Calculated properties

formula & system & functional & remark & result \\
\hline
organosilicate glass (SiCOH) with one methyl group to each Si (modelled as Si22C22O33H66) & reaction Si-O + H2 → Si-H + H-O of one molecule with one Si-O bond, at one 1.63 Å bond picked for a low transition state, with the attacked Si bonded to 3 O and 1 C, and the leaving O to 2 Si at an angle of 132° to the bond, in the product & r²SCAN+rVV10 & the glass is a bond-switching model & Si(attacked)–O(leaving) distance 3.38 Å; interatomic distance from the attacked Si center to the attacking H of the reacting molecule 1.47 Å; attacking hydrogen–transferred hydrogen separation 2.49 Å; O(leaving)–H(transferred) distance 0.97 Å \\
regular-density glassy SiO2 (structure created by bond switching) & reaction Si-O + H2O → Si-OH + H-O of one molecule with one Si-O bond, saddle-point geometry for one typical bond, originally r(Si–O) = 1.61 Å, θ(Si–O–Si) = 166°, CN(attacked Si) = 4 O, CN(leaving O) = 2 Si & r²SCAN+rVV10 & the glass is a bond-switching model; the highest of 2 saddles; the attacked bond doesn't fully break; a higher saddle may lie on the way & Si(attacked)–O(leaving) distance 2.18 Å; internuclear distance r between the attacked silicon and the oxygen of the attacking molecule 1.70 Å; distance between the O of the molecule and the transferred H 1.66 Å; O(leaving)–H(transferred) distance 0.99 Å \\
low-k organosilicate glass (SiCOH) with a 2:3 CH3:Si ratio (Si27C18O45H54 supercell) & reaction Si-O + HBr → Si-Br + H-O of one molecule with one Si-O bond, saddle-point geometry for one typical bond, originally r(Si–O) = 1.62 Å, θ(Si–O–Si) = 139°, CN(attacked Si) = 4 O, CN(leaving O) = 2 Si & r²SCAN+rVV10 & the glass is a bond-switching model & Si(attacked)–O(leaving) distance 1.84 Å; internuclear distance r between the attacked silicon and the bromine of the attacking molecule 2.69 Å; distance between the Br of the molecule and the transferred H 2.01 Å; O(leaving)–H(transferred) distance 1.01 Å \\
amorphous Si40O70 cell representing SiOₓ at x = 1.75 & reaction Si-O + NH3 → Si-NH2 + H-O of one molecule with one Si-O bond, at one 1.63 Å bond picked as typical, with the attacked Si bonded to 3 O and 1 Si, and the leaving O to 2 Si at an angle of 144° to the bond, in the product & r²SCAN+rVV10 & the glass is a bond-switching model; other bonds change too & Si(attacked)–O(leaving) distance 2.87 Å; internuclear distance r between the attacked silicon and the nitrogen of the attacking molecule 1.78 Å; distance between the N of the molecule and the transferred H 3.27 Å; O(leaving)–H(transferred) distance 0.97 Å \\
non-crystalline Si2N2O & reaction Si-O + HBr → Si-Br + H-O of one molecule with one Si-O bond, at the TS geometry for scission of a representative 1.64 Å bond in a 126° Si–O–Si linkage, attacked Si attached to 1 O and 3 N, leaving-group O to 2 Si & r²SCAN+rVV10 & a learned potential made the glass; the highest of 2 saddles & Si(attacked)–O(leaving) distance 2.33 Å; internuclear distance r between the attacked silicon and the bromine of the attacking molecule 2.47 Å; distance between the Br of the molecule and the transferred H 2.41 Å; O(leaving)–H(transferred) distance 0.97 Å \\
B- and P-doped silica glass with B:P:Si = 3:2:14 (simulated as Si28B6P4O75) & reaction Si-O + HF → Si-F + H-O of one molecule with one Si-O bond, after reaction at a typical 1.62 Å bond between the Si under attack (4 O neighbors) and the leaving O (2 Si neighbors, bond angle 143°) & r²SCAN+rVV10 & the glass is a bond-switching model & Si(attacked)–O(leaving) distance 3.51 Å; internuclear distance r between the attacked silicon and the fluorine of the attacking molecule 1.59 Å; distance between the F of the molecule and the transferred H 2.41 Å; O(leaving)–H(transferred) distance 0.96 Å \\
amorphous silicon oxycarbide with 9% C and no H (modelled as Si42C10O64) & reaction Si-O + HCl → Si-Cl + H-O of one molecule with one Si-O bond, at one 1.67 Å bond picked as typical, with the attacked Si bonded to 3 O and 1 C, and the leaving O to 2 Si at an angle of 131° to the bond, in the product & r²SCAN+rVV10 & the glass is a bond-switching model & Si(attacked)–O(leaving) distance 3.82 Å; internuclear distance r between the attacked silicon and the chlorine of the attacking molecule 2.03 Å; distance between the Cl of the molecule and the transferred H 2.11 Å; O(leaving)–H(transferred) distance 0.96 Å \\
amorphous La2Si2O7 & reaction Si-O + H2O → Si-OH + H-O of one molecule with one Si-O bond, at one 1.59 Å bond picked as typical, with the attacked Si bonded to 4 O, and the leaving O to 1 Si and 2 La at angles of 95° and 119° to the bond, with the molecule beside it, before it reacts & r²SCAN+rVV10 & a learned potential made the glass; other bonds change too & Si(attacked)–O(leaving) distance 1.60 Å; internuclear distance r between the attacked silicon and the oxygen of the attacking molecule 2.69 Å; distance between the O of the molecule and the transferred H 0.97 Å; O(leaving)–H(transferred) distance 2.06 Å \\